When a neutral Zn-on-Hg antisite in Hg2Zn3Se5 in Cm (30-atom cell, from the pure elements) is calculated with r2SCAN+SOC (remark: doubtful: it includes the strain energy of another functional's geometry), the formation energy E_f is -1.02 eV. When PtAgGa2 in Pmc21 is calculated with GGA-PBEsol, the B0 is 115 GPa. When a neutral missing Sr atom in SrYGa in P4/nmm (24 atoms per supercell) is calculated with r²SCAN, the density of states within about 0.4 eV of the Fermi energy is 0.803 states/eV per atom. We ran HSE on Ba2CaIn2Sb4 in C2/m (remark: doubtful) and found that its density of states within about 0.4 eV of the Fermi energy is 0.202 states/eV per atom. When a neutral missing Ga atom in MgGaSnN3 in Cc (36 atoms per supercell) is calculated with r2SCANh, the calculated widest band gap in the vicinity of the Fermi level is 1.356 eV, the calculated gap between the highest occupied and lowest unoccupied levels is 1.356 eV, the cell spin magnetic moment is 3 μ_B and the max. atomic spin moment ms is 0.725 μ_B. When a neutral P-on-Sb antisite in InAlPSb in P3m1 (36-atom cell, from the pure elements) is calculated with HSE (remark: doubtful: it includes the strain energy of another functional's geometry), the formation energy E_f is -0.77 eV. When a P-on-C substitution (next to 4 Ge) in SnGe5C2 in Cm (substituted fraction x = 1/8) is calculated with HSE, the density of states within about 0.4 eV of the Fermi energy is 0.102 states/eV per atom. We ran GGA-PBEsol on Mg2HfGa5(100) surface in I4/mmm (10.0-Å-thick slab) and found that its workfunction is 3.97 eV.